First-principles data

DFT-r2SCAN gives Ni2CrSe4 (P-1) a ΔHf of -0.47 eV atom⁻¹.
DFT-r2SCAN predicts that Sn3Sc2La3 (P6_3/mcm) has a magnetization of 0.13 T and a P(EF) of 50 %.
r2SCAN+rVV10 gives CdInSnBr5 (C2/c) a Vzz(Sn) of -5.99 ×10²¹ V/m² and a (Vxx − Vyy)/Vzz at the Sn site of 0.08.
r2SCAN+U predicts that MnGdGe2O7 (Cmme) has a number of 5d electrons per gadolinium atom in filled states of 1.1, a normalized first moment of the occupied Gd 5d projected density of states about the VBM of -3.10 eV, a number of 4f electrons per gadolinium atom in filled states of 7.1, a normalized first moment of the occupied Gd 4f projected density of states about the VBM of -2.23 eV, a number of 3d electrons per manganese atom in filled states of 4.9 and a normalized first moment of the occupied Mn 3d projected density of states about the VBM of -3.41 eV.
DFT-r2SCAN predicts that BiPd14Mg (P4/mmm) has an absolute value of the nuclear quadrupole coupling constant of bismuth of 57.5 MHz and a highest NQR transition frequency for Bi of 9.58 MHz.
DFT-HSE06 predicts that LuNiO3 (Imma) has a computed band-gap energy of 0.00 eV.
DFT-r2SCAN gives Ni4La2As3P (P-4m2) a resistivity × MFP, worst axis of 39.5 ×10⁻¹⁶ Ω m².
r2SCAN+U predicts that CuMn5P4O16 (P2_1) has an elastic tensor component C44 of 46.7 GPa, an elastic tensor component C55 of 45.5 GPa, an elastic tensor component C66 of 31.5 GPa, an elastic tensor component C15 of -4.7 GPa, an elastic tensor component C25 of 2.7 GPa and an elastic tensor component C35 of -3.5 GPa.